DFT results

Within DFT (PBEsol), Cr5Al [#123] (remark: doubtful) is found to have an elastic constant C13 of 109.6 GPa, an elastic constant C33 of 326.4 GPa, an elastic constant C44 of 113.1 GPa, a largest atomic spin magnetic moment of 1.416 μ_B, a VRH Poisson's ratio of 0.234 and a longitudinal sound velocity v_l (polycrystalline) of 7.207 km s⁻¹.